At the DFT-HSE06 level, ZnPSe (Pmn21) shows a DOS near EF (about ±0.2 eV) of 0.298 states/eV per atom.

At the DFT-r2SCAN level, PtMn3B2 (Fmm2) shows a net spin moment of 1.6 Bohr magnetons per atom.

At the AM05 level, NaLiBe2As2 (P-3m1) shows a frequency of the lowest Γ-point optical mode (negative values denote imaginary frequencies) of 74.85 cm-1, an average ε∞ of 9.629 and a n∞ (orientational average) of 3.103.

At the DFT-HSE06 level, anti-ThCr2Si2-type Er2BiO2 (I4/mmm) shows a volume of 20 Å^3/atom.

According to DFT (LDA), Zr2PdSb3 (P-4m2) has a DOS near EF (about ±0.2 eV) of 0.540 states/eV per atom.

At the DFT-PBEsol level, Ta2W2Ag (I4/mmm) shows a calculated Eg of 0.0 eV.

According to mTASK, Mg4Se3O (Pm-3m) has a calculated Eg of 3.9 eV.

According to r2SCAN+SOC, BaAg2Ga2 (I4/mmm) has a volume of 23 Å^3/atom.